Formula, Symmetry, Functional, Result, lab value
Zn7Ta8MoO28, "P1, no. 1", r²SCAN, crystal density 7.36 g/cm³; energy relative to the most stable decomposition products 63 meV atom⁻¹; cohesive energy of the solid 6.14 eV/atom, -
Fe5AlSi4, "R-3m, no. 166", r²SCAN, crystal density 6.74 g/cm³; energy relative to the most stable decomposition products 1 meV atom⁻¹; cohesive energy of the solid 4.86 eV/atom; DOS(EF) 0.16 per eV per atom, -
Pd20Hg3P6, "Fm-3m, no. 225", r²SCAN, crystal density 10.94 g/cm³; energy relative to the most stable decomposition products 3 meV atom⁻¹; cohesive energy of the solid 4.03 eV/atom; DOS(EF) 0.30 per eV per atom, -
AgNb2Se4, "P3m1, no. 156", r2SCAN+rVV10, crystal density 6.79 g/cm³; energy relative to the most stable decomposition products 38 meV atom⁻¹; cohesive energy of the solid 4.76 eV/atom; DOS(EF) 0.50 per eV per atom, -
CsCl-type GdRh, -, r²SCAN, crystal density 10.55 g/cm³; energy relative to the most stable decomposition products -44 meV atom⁻¹; cohesive energy of the solid 5.51 eV/atom; DOS(EF) 0.41 per eV per atom, -
B20 NiSi, "P213, no. 198", GGA-PBEsol, crystal density 6.46 g/cm³; energy relative to the most stable decomposition products 90 meV atom⁻¹; DOS(EF) 0.32 per eV per atom, "NiSi (B31 (MnP type), Pnma): density = 5.86 g/cm³"
Rh6CuAl5, "Cmmm, no. 65", r²SCAN, crystal density 8.63 g/cm³; energy relative to the most stable decomposition products -13 meV atom⁻¹; cohesive energy of the solid 5.55 eV/atom; DOS(EF) 0.24 per eV per atom, -
Ba4Sn3O10, "Cmce, no. 64", r²SCAN, crystal density 6.37 g/cm³; energy relative to the most stable decomposition products 80 meV atom⁻¹; cohesive energy of the solid 5.17 eV/atom, -